Computed values

gaseous NHSiMe3⁺ (singlet, rearranged, cation of: trimethylsilylaminyl radical) was studied in ωB97X-D3(BJ), where its closest C-H distance equals 1.098 Å, its closest Si-C distance equals 1.825 Å, its Si–N distance equals 1.647 Å and its closest N-H distance equals 1.014 Å. the reactant complex of the gas-phase oxidative addition RhCp + HI → RhHCpI (in the S = 1 spin state) was studied in r2SCAN-D4//ωB97X-D3(BJ) (remark: not checked against measurements), where its ΔH_298 with respect to the isolated reactants equals -97.5 kJ/mol. An In atom (bonded to 5 O; 3.51 Å from the defect) at an O vacancy holding one H (charge +1; as H on metal; the missing O was bonded to 1 In, 1 Ga and 1 Zn; nearest metals Ga at 1.8 Å, In at 2.1 Å, Zn at 2.4 Å, In at 3.2 Å and Zn at 3.3 Å) in amorphous In-Ga-Zn oxide (In:Ga:Zn = 4:2:3) was studied in r2SCAN meta-GGA (remark: not checked against measurements; a learned potential made the glass; without the cell's charged background, about 0.2 eV higher per unit of positive charge; with the core hole its sign may differ), where its initial-state contribution to the In 1s binding energy shift from the average over In atoms in the defect-free film equals -0.04 eV and its initial-state ΔBE(In 1s) vs. the same atom without the defect equals 0.14 eV. the I_Al defect 4.2 Å beneath the Al/Ni-terminated (110) surface of NiAl was studied in RPBE on rescaled rev-vdW-DF2 geometries (remark: the same calculation in rev-vdW-DF2 missed its lab check on pure metals), where its energy to replace one aluminum atom with iodine, referred to gaseous HI less half a molecule of H2 and to solid aluminum equals 4.98 eV. the gas-phase dissociation RuCpEt(CO) → RuCpEt + CO was studied in ωB97M-V//ωB97X-D3(BJ) (remark: not checked against measurements; far from the other functionals), where its BDE at 0 K equals 2.06 eV. CH3NH* → CH3N* + H* on the Si-terminated CoSi2(111) surface was studied in harmonic transition-state theory on rev-vdW-DF2 (remark: this method missed its lab check on barriers), where its log10(k_f/s⁻¹) at 200 °C equals -0.4, its log10(k_f/s⁻¹) at 300 °C equals 2.0, its log10(k_f/s⁻¹) at 400 °C equals 3.7 and its log10 of the backward rate constant in site⁻¹ s⁻¹ at 300 °C and unit coverages equals 6.4. interstitial O in amorphous In-Ga-Zn oxide (In:Ga:Zn = 4:1:1) (charge 0, as a peroxide ion, with O bonded to In at 2.12 Å, Ga at 2.18 Å, and O bonded to Zn at 1.97 Å, In at 2.12 Å) was studied in r2SCAN meta-GGA (remark: a learned potential made the glass), where its d(O–O) equals 1.460 Å, its wavenumber of the highest harmonic normal mode of the defect in a frozen host equals 916 1/cm and its average Bader effective charge of the O in question equals -0.69 e. Within r2SCAN+rVV10, the reaction Ru(tmm)(CO)3 → Ru(tmm)(CO)2* + CO* (Ru(tmm)(CO)3 = tricarbonyl(trimethylenemethane)ruthenium) at a full inhibitor layer of aniline (bound by aniline → C6H6N* + ½ H2; 1.9 per nm²) on bare (0001) face of ruthenium (1.57 nm² supercell) is found to have a shorter reacting Ru-C distance at the transition state of 2.56 Å, a reacting Ru-C distance at the transition state (longer of two) of 2.75 Å and a reacting Ru-Ru distance at the TS of 3.00 Å. The ligand transfer O* + TiF4 → O-TiF3* + F*, which hands F to a top Hf atom (originally bonded to 6 O) on adsorbate-free m-HfO2(-111) (1.31 nm² surface cell) was studied in RPBE//r2SCAN+rVV10 (remark: not checked against measurements), where its pre-reaction adsorption energy, negative for a bound state equals -0.90 eV, its reaction energy relative to the separated reactants equals -0.89 eV and its energy change of reaction from isolated reactants to product, best site found equals -0.80 eV. the Fe + Y system (two neutral atoms in free space) (energetically most favorable electronic state identified) was studied in scalar-relativistic r2SCAN, where its energy of the next electron configuration found above the lowest at 0.3 Å separation equals 0.46 eV, its energy of the next electron configuration found above the lowest at 0.35 Å separation equals 0.44 eV, its energy of the next electron configuration found above the lowest at 0.45 Å separation equals 0.97 eV, its energy of the next electron configuration found above the lowest at 0.5 Å separation equals 0.31 eV, its energy of the next electron configuration found above the lowest at 0.6 Å separation equals 0.13 eV and its energy of the next electron configuration found above the lowest at 1.6 Å separation equals 0.43 eV. Within DFT-LDA, La/N co-doped SrHfO3 perovskite (1 La replacing Sr and 1 N replacing O per 8 f.u.) (most stable configuration found, fully relaxed, Pm symmetry, pseudocubic a ≤ b ≤ c, clamped single-domain values at 0 K) (remark: the same calculation in r2SCAN+rVV10 missed its lab check) is found to have a Tr(ε_static)/3 of 30.0, a total (electronic + ionic) dielectric constant along a of 29.5, a static permittivity ε_b of 29.0 and a zero-frequency relative permittivity for E ∥ c of 31.5. Within PBE0-D3(BJ)//ωB97X-D3(BJ), the Br-loss channel forming SiOF⁻ in DEA to gaseous SiOFBr (remark: not checked against measurements) is found to have a thermodynamic threshold (T = 0 K) of 0.83 eV. Within optB88-vdW//r2SCAN+rVV10, triethylaluminium adsorbed on a full inhibitor layer of aniline (bound by aniline → C6H6N* + ½ H2; 2.0 per nm²) on bare (110) face of tungsten (1.48 nm² supercell) (remark: not checked against measurements; the inhibitors move aside, over an unknown barrier) is found to have a molecular adsorption energy (negative if bound) of -2.03 eV. Within ωB97M-V//ωB97X-D3(BJ), the gas-phase dissociation Si(iBu)F3⁻ → SiF3 + iBu⁻ (remark: not checked against measurements; the ion is at best metastable; a dipole-bound anion wouldn't show in this basis) is found to have a 0 K dissociation energy of 3.37 eV. 4H-SiC (P63mc) with P on 2.08% of the Si sites (1.0×10²¹ cm⁻³) (periodic array of neutral dopants, site beside 4 C (quasi-cubic), at the undoped r2SCAN lattice, site symmetry 3m, no spin-orbit coupling) was studied in HSE06 on r2SCAN geometries (remark: not checked against measurements), where its computed band gap E_g of the undoped host equals 3.136 eV. the oxidation of the Si–Ge bond in the SiGe cluster model SiH(GeH3)2-GeH3 by HO2⁻ in water (reactants plus 3 explicit H2O, etchant conc. 1 M, multistep oxidative route) was studied in PBE0-D3(BJ)/SMD//B3LYP-D4 (remark: this method missed its lab check; ωB97M-V's barriers for Ge and SiGe are far above those from measured etch rates), where its Δ‡G at 25 °C (greatest increase from the reactants or any preceding local minimum) equals 53.8 kJ/mol and its common logarithm of the transition-state theory (TST) rate per bond per second in 1 molar etchant at 25 °C equals 3.4. Within LAK on r2SCAN geometries, an In atom (bonded to 6 O at 2.05 to 2.28 Å) in amorphous indium gallium zinc oxide with an atomic ratio of In:Ga:Zn = 10:1:1 (pristine, quenched model 3) (remark: such values missed their lab check, which had only other elements; a learned potential made the glass) is found to have a quadrupole coupling constant C_Q of ¹¹⁵In of -245 MHz. Within HSE06 on r2SCAN geometries, an O atom (bonded to 2 In and 1 Zn; to 3 In and 1 Zn without the defect; 2.35 Å from the defect) at an O vacancy (charge +2; the missing O was bonded to 2 In and 2 Zn; nearest metals In at 2.0 Å, Zn at 2.2 Å, Zn at 2.3 Å, Ga at 3.4 Å and Ga at 3.8 Å) in amorphous InGaZnO4 of low density (5.24 g/cm³) (remark: such values missed their lab check; a learned potential made the glass; includes a lasting rearrangement of the glass) is found to have a ¹⁷O quadrupole coupling constant (C_Q) of 3.75 MHz. wurtzite ZnO with Mg on 50% of the cation sites, with the dopants confined to every second basal plane (stress-free, Zn24Mg24O48 cell, uniform polarization reversal through the layered hexagonal structure) was studied in r2SCAN meta-GGA (remark: not checked against measurements), where its ferroelectric switching energy barrier equals 39.7 meV per formula unit and its energy difference between the reversed and initial states at fixed dopant positions equals 0.0 meV per formula unit. the reaction H2* + F* → HF* + H* on Si-terminated C54-TiSi2(111) was studied in harmonic transition-state theory on r2SCAN+rVV10//rev-vdW-DF2 (remark: the same calculation in rev-vdW-DF2 missed its lab check on barriers; DFT didn't follow the whole path), where its 200 °C forward rate constant per site at unit coverages, log10(k/s⁻¹) equals -2.5, its 300 °C forward rate constant per site at unit coverages, log10(k/s⁻¹) equals -0.5, its 400 °C forward rate constant per site at unit coverages, log10(k/s⁻¹) equals 0.9 and its log10 of the backward rate constant in site⁻¹ s⁻¹ at 300 °C and unit coverages equals 8.1. Within r2SCAN+rVV10, the etch step (*Si)SiCl3 → *SiCl + SiCl2(g) (SiCl2 leaving; once the site has reacted with 2 Cl2) on Si(100)-(2×1), with one Cl on each dimer atom (1.18 nm² cell) (remark: this method missed its lab check on desorption; includes the strain of a crowded layer) is found to have a reaction energy to the separated products of 0.81 eV and a reaction energy of the product desorption step of 0.16 eV. Within binary-encounter-Bethe (BEB) theory on Hartree-Fock orbitals with an ωB97M-V threshold, gaseous AlMe2(OSiMe3) (name: dimethyl(trimethylsiloxo)aluminium) (remark: not checked against measurements) is found to have a Maxwellian electron-impact ionization rate coefficient at T_e = 2 eV of 3.6e-16 m³/s, a Maxwellian electron-impact ionization rate coefficient at T_e = 3 eV of 3.4e-15 m³/s, a Maxwellian electron-impact ionization rate coefficient at T_e = 5 eV of 2.5e-14 m³/s and a Maxwellian electron-impact ionization rate coefficient at T_e = 10 eV of 1.4e-13 m³/s. the N + P system (two neutral atoms in free space) (head-on impact, CM-frame energies, lowest electronic state obtained) was studied in scalar-relativistic MP2 (remark: not checked against measurements), where its minimum internuclear distance at a collision energy of 1 eV equals 1.155 Å, its minimum internuclear distance at a collision energy of 3 eV equals 1.126 Å, its minimum internuclear distance at a collision energy of 10 eV equals 1.050 Å, its minimum internuclear distance at a collision energy of 30 eV equals 0.926 Å, its minimum internuclear distance at a collision energy of 100 eV equals 0.723 Å and its minimum internuclear distance at a collision energy of 300 eV equals 0.4933 Å. the gas-phase dissociative ionization e⁻ + Ta(NEt)Cl3 → TaCl3⁺ + NEt + 2 e⁻ was studied in B2GP-PLYP-D3(BJ)//ωB97X-D3(BJ) (remark: not checked against measurements), where its thermodynamic threshold (T = 0 K) equals 14.00 eV. Within scalar-relativistic CCSD(T), an isolated pair of neutral Al and Ge atoms (lowest electronic state found, relative to the separate atoms) (remark: not checked against measurements) is found to have a two-body interaction energy at 1.1 Å separation of 44.03 eV, a two-body interaction energy at 1.2 Å separation of 29.98 eV, a two-body interaction energy at 1.3 Å separation of 20.37 eV, a two-body interaction energy at 1.4 Å separation of 13.60 eV, a two-body interaction energy at 1.5 Å separation of 8.699 eV and a two-body interaction energy at 1.6 Å separation of 5.224 eV. A Si vacancy (VSi) in sinoite (Si2N2O) (charge +1, spin 1/2, about C1 symmetry, nucleus: N with 3 Si at 1.72 Å, 2.77 Å from the atom with the most spin) was studied in HSE06 hybrid DFT (remark: the state is in doubt), where its principal component of A(¹⁴N) with the smallest absolute value equals -0.72 MHz, its nitrogen-14 hyperfine interaction tensor eigenvalue with the middle absolute value equals -1.03 MHz, its principal ¹⁴N hyperfine coupling constant of largest magnitude equals 1.37 MHz and its core-polarization contribution to the ¹⁴N isotropic hyperfine coupling constant equals -0.67 MHz. Within PBEsol on r2SCAN geometries, the (111) CTB centred on an anion layer in PbTe (#225) (remark: not checked against measurements) is found to have a planar fault energy of 69.2 mJ/m². Within r2SCAN meta-GGA, a layer of boron (7.1 atoms/nm²) sandwiched between two (110) surfaces of C11b-type MoSi2 (lower layer first, close-packed rows parallel) (remark: an idealized interface; a lower structure may exist) is found to have a mean Bader charge of the interlayer's B atoms of -0.61 e, a shortest B-Si contact of 2.08 Å and a shortest B-Mo contact of 2.21 Å. the aqueous cleavage of the Si-N bond of SiF3-NHSiH3 (a cluster model of silicon nitride) by water (helped by H2SO4) (3 further explicit waters, etchant at 1 mol/L, its parts already together, associative path) was studied in LC-ωPBE-D3(BJ)/SMD//B3LYP-D4 (remark: this method missed its lab check; the change with temperature is unreliable; rough, as its top isn't a saddle; ωB97M-V's Si-N barriers are far below those from measured etch rates), where its common logarithm of the transition-state theory (TST) rate per bond per second with 1 molar pre-associated etchant at 80 °C equals 4.7 and its common logarithm of the transition-state theory (TST) rate per bond per second with 1 molar pre-associated etchant at 160 °C equals 4.6. Within ωB97X-D3(BJ), gaseous BH2F is found to have an electric dipole magnitude of 0.79 D. Within CCSD(T)//ωB97X-D3(BJ), the gas-phase reaction Al(CH3CH(CH3)O)(CH3)2 + SiH3OH → Al(CH3CH(CH3)O)(OSiH3)(CH3) + CH4 (second reactant: a molecular model of a lone silanol, in its smallest model; surface modeled: silica) (remark: not checked against measurements) is found to have a Δ_rH(298 K) of -169.4 kJ/mol. Within scalar-relativistic PBE0, the As + Ru system (two neutral atoms in free space) (lowest state identified, spin-unrestricted SCF) (remark: unlike r2SCAN's) is found to have a number of spin-up minus spin-down electrons with the atoms 0.8 Å apart of 1.